Task: estimate the r²SCAN+rVV10 result for the etch step (*O)3SiF + H(g) → (*O)2SiHF + *O• (H• breaking the Si-O back bond, from the Si side) on amorphous SiO2 with 4.1 F per nm² (at a site where one Si atom starts bonded to F at 1.56, O at 1.61, O at 1.62, O at 1.63 Å, 1.45 nm² cell) (remark: one patch of a glass that a learned potential made; one site of one small amorphous model; the surface is metastable, as it has a lower form).
Answer: change in zero-point energy from the adsorbed state to the transition state 0.08 eV, zero-point correction to the apparent activation barrier, measured from the separated reactants 0.13 eV, ΔZPE_ads (before reaction) 0.05 eV and difference in zero-point vibrational energy between the product and the separated reactants 0.17 eV

Q: What does r²SCAN+rVV10 give for the etch step (*N)2(*NH)SiH + H2O(g) → (*N)2SiH(OH)···*NH2 (H2O adding across the Si-N back bond (to *NH)) on β-Si3N4(0001) with 6.0 Si-H and 6.0 NH per nm² (1.50 nm² cell)?
A: The vibrational zero-point correction to ΔE‡ with respect to the pre-reaction adsorption complex is -0.06 eV, the ZPE(TS) − ZPE(separated reactants) is 0.02 eV, the zero-point vibrational energy (ZPVE) correction to the pre-reaction adsorption energy is 0.08 eV and the zero-point energy difference, product minus isolated reactants is 0.17 eV.